Calculated properties

compound; symmetry; theory; result; observed
rubidium cadmium tribromide; No. 62; r2SCAN+rVV10; "theoretical density 4.73 g/cm3; E_compound − E_competing phases -24 meV per atom; cohesive energy of the solid 2.78 eV/atom"; density = 4.68 g/cm³ (NH4CdCl3 type)
BaGaBi; No. 164; r2SCAN+rVV10; "theoretical density 6.86 g/cm3; E_compound − E_competing phases 78 meV per atom; cohesive energy of the solid 3.33 eV/atom; DOS at EF 0.06 per eV per atom"; -
SiAsH; P3m1; HSE06 with spin-orbit coupling where it matters; electron effective mass m* 0.29 m0; -
VOsSb; F-43m; PET-OMat, Reuss's bound at 300 K (on a structure that the potential relaxed and DFT didn't); Reuss-averaged bulk modulus BR at room temperature (ML potential) 167 GPa; -
CsNbTeBr4; No. 44; r2SCAN; "theoretical density 4.11 g/cm3; E_compound − E_competing phases 79 meV per atom; cohesive energy of the solid 3.31 eV/atom"; -
Li2CaSiO4; I-42m; PBEsol, for one domain at 0 K; absolute c-axis piezoelectric strain coefficient d33 0.0 pC/N; -
KInS2; R-3m; HSE06; calculated bandgap 3.01 eV; -
NbRh2B2; No. 144; r2SCAN; "E_compound − E_competing phases -9 meV per atom; DOS at EF 0.45 per eV per atom"; -